At the optB88-vdW//rev-vdW-DF2 level, Rh(acac)(CO)2 adsorbed on the Rh(111) surface (acac: acetylacetonate) (remark: the same calculation in rev-vdW-DF2 missed its lab check on binding energies) shows a Gibbs adsorption energy within the harmonic approximation at 200 °C and 10 Pa of -1.79 eV, a Gibbs adsorption energy within the harmonic approximation at 300 °C and 10 Pa of -1.47 eV and a Gibbs adsorption energy within the harmonic approximation at 400 °C and 10 Pa of -1.16 eV.

According to LDA, polar orthorhombic (Pca21) ZrO2 with Al on 6.25% of the cation sites and compensating vacancies on 1.56% of the O sites (clamped to the polar phase's (001) plane at -3% biaxial strain, in its own lowest orientation, one quasi-random Zr30Al2O63 cell) (remark: not checked against measurements) has a shortest pseudocubic lattice parameter of 4.850 Å, a median of the three pseudocubic lattice parameters of 5.034 Å and a length of the longest pseudocubic cell edge of 5.251 Å.

At the LAK on r2SCAN geometries level, an O atom (bonded to 3 In and 1 Ga; 3.56 Å from the defect) at an O vacancy holding one H (charge -1; as H on metal; the missing O was bonded to 1 In, 1 Ga and 1 Zn; nearest metals In at 1.5 Å, Ga at 1.6 Å, Ga at 2.6 Å, Ga at 3.5 Å and Ga at 3.6 Å) in amorphous InGaZnO4 (remark: such values missed their lab check; a learned potential made the glass; the structure isn't a minimum in HSE06; metals trap two of the electrons, and in HSE06 such forms are almost never as stable as charge +1) shows a ¹⁷O quadrupolar coupling constant C_Q of -2.17 MHz.

According to RPBE//rev-vdW-DF2, Ti(CH3)2(ads) → Ti(CH3)(ads) + CH3(ads) on Al3Ti(110) with Al termination (remark: this method puts whole depositions too far uphill) has a Δ_rE for separately adsorbed species of 0.51 eV.